{"formula": "Al4PAs2Sb", "sg": "Amm2", "xc": "LDA", "remark": "doubtful: it includes the strain energy of another functional's geometry", "E_f [eV/atom]": -0.38}
{"formula": "Pb2RuGeO6", "sg": "I4/m", "xc": "SevenNet-0 (machine-learned potential)", "E_f [eV/atom]": -1.15}
{"formula": "Ta3CrVC5", "sg": "R3m", "xc": "r2SCAN", "remark": "doubtful: it includes the strain energy of another functional's geometry", "E_f [eV/atom]": -0.51}
{"formula": "TiP", "sg": "P63/mmc", "xc": "PBEsol", "remark": "doubtful: it includes the strain energy of another functional's geometry", "E_f [eV/atom]": -1.27, "measured": "formation enthalpy -283 kJ/mol (hexagonal, 298 K)"}
{"formula": "In3P2As", "sg": "I-4m2", "xc": "r²SCAN+D4", "E_f [eV/atom]": -0.37}
{"formula": "MoCrN", "sg": "P4/nmm", "xc": "MACE-MPA-0 (machine-learned potential)", "E_f [eV/atom]": -0.31}
{"formula": "Cd2AgIn", "sg": "F-43m", "xc": "PET-OMat-S (machine-learned potential)", "E_f [eV/atom]": 0.05}
{"formula": "Cr8Fe3Ge3Si2", "sg": "Pm-3m", "xc": "PBE", "E_f [eV/atom]": 0.02}
{"formula": "AuCuZn2Si2", "sg": "F222", "xc": "PBEsol", "E_f [eV/atom]": 0.08}
{"formula": "NiCuGe2", "sg": "Pnnm", "xc": "RPBE", "E_f [eV/atom]": -0.08}
{"formula": "NbSi5C6", "sg": "P3m1", "xc": "PBEsol", "E_f [eV/atom]": -0.12}
{"formula": "YAl3Te4", "sg": "I422", "xc": "PBE", "E_f [eV/atom]": -0.37}